First-principles data

P-type transport in Ag3ZrF7 [Cm] was studied in HSE06 + SOC (remark: The holes are so heavy that they may hop rather than move in bands, which the calculation assumes), where its S (300 K, doping 1e+18 cm⁻³) equals 813 μV K⁻¹, its S (300 K, doping 1e+19 cm⁻³) equals 615 μV K⁻¹, its S (300 K, doping 1e+20 cm⁻³) equals 416 μV K⁻¹ and its S (300 K, doping 1e+21 cm⁻³) equals 218 μV K⁻¹.
Within r²SCAN, Cu2HgGeSeS3 [Cm] is found to have an rms vibrational amplitude of copper along a single axis at T = 0 K of 0.054 Å, an rms vibrational amplitude of mercury along a single axis at T = 0 K of 0.044 Å, an rms vibrational amplitude of germanium along a single axis at T = 0 K of 0.041 Å, an rms vibrational amplitude of selenium along a single axis at T = 0 K of 0.042 Å and an rms vibrational amplitude of sulfur along a single axis at T = 0 K of 0.051 Å.
AgMg2InTe4 [I-42m] (evaluated at temperature T = 300 K) was studied in r2SCAN+rVV10, where its median mean free path of heat-carrying phonons equals 78 nm, its median speed of heat-carrying phonons equals 1.6 km/s and its median phonon lifetime (heat-carrying modes) equals 48 ps.
Within r2SCAN+rVV10 and r2SCAN, InSbTe3 [R3m] (remark: signs depend on the cell's orientation) is found to have a piezoelectric charge constant (d15) of 412 pC/N, a piezoelectric charge constant (d22) of 82.6 pC/N, a piezoelectric charge constant (d31) of -0.2 pC/N and a piezoelectric charge constant (d33) of 22.3 pC/N.
Within HSE06 + SOC, p-type transport in Ta3O6N [Cm] is found to have a S (600 K, doping 1e+18 cm⁻³) of 711 μV K⁻¹, a S (600 K, doping 1e+19 cm⁻³) of 513 μV K⁻¹, a S (600 K, doping 1e+20 cm⁻³) of 314 μV K⁻¹ and a S (600 K, doping 1e+21 cm⁻³) of 113 μV K⁻¹.
antifluorite sodium selenide was studied in r2SCAN+rVV10 and r2SCAN, where its strongest infrared line wavenumber equals 168 cm⁻¹, its maximum IR mode intensity equals 362 km/mol, its total integrated IR intensity equals 362 km/mol and its max. polar LO freq. equals 225 cm⁻¹.
Ca2BiScO6 [P21/c] was studied in r²SCAN, where its phonon cutoff frequency equals 686 cm⁻¹, its zone-center wavenumber νLO of the highest longitudinal mode equals 686 cm⁻¹, its phonon band centre equals 320 cm⁻¹, its Debye temperature from the first moment of the phonon density of states equals 613 K, its maximum phonon gap equals 79 cm⁻¹ and its ZPE equals 59.4 meV atom⁻¹.
SrZrN2 [R-3m] was studied in HSE06 + SOC, where its number density of carriers of each sign without doping at 600 K equals 7.7e+14 cm^-3 and its number density of carriers of each sign without doping at 900 K equals 6.6e+16 cm^-3.